Simulation summary

Crystal; System; Functional; Ground-state Bader charge of Hf [e]; Change in Hf Bader charge relative to the perfect crystal [e]
m-HfO₂; C at the O position paired with F at the O position (C_O–F_O), charge -1, on the O site with 4 Hf at 2.14 to 2.25 Å and the O site with 3 Hf at 2.04 to 2.14 Å, atom: Hf with 5 O at 2.06 to 2.26 Å, 1 C at 2.11 Å and 1 F at 2.34 Å, 2.1 Å from the defect; r2SCAN; 2.49; -0.16